the antipolar Pbca phase of HfO$_2$ (on a (011) polar-phase template at -3% epitaxial strain, each phase in its own minimum-energy orientation) was studied in r2SCAN+rVV10, where its average AIM (Bader) charge of Hf equals 2.72 e and its average AIM (Bader) charge of O equals -1.36 e.

P21/c Hf$_{0.5}$Zr$_{0.5}$O$_2$ (zero pressure, one Hf$_{16}$Zr$_{16}$O$_{64}$ SQS) was studied in r2SCAN+rVV10, where its average AIM (Bader) charge of Hf equals 2.72 e, its average AIM (Bader) charge of Zr equals 2.68 e and its average AIM (Bader) charge of O equals -1.35 e.